SiO$_2$ film on (1$\bar{1}$00)-oriented 4H-SiC, Si atom (bonded to 4 O at 1.59 to 1.65 Å; 3.3 Å from the defect's centre; 2.0 Å into the amorphous SiO2 from the interface) at a Si dangling bond (backed by three C) (charge 0; spin moment 1 μB; 0.4 Å into the 4H-SiC from the interface) in a stack; HSE06 hybrid DFT (remark: one small model of the interface); ground-state Si partial charge from intrinsic atomic orbitals 1.77 e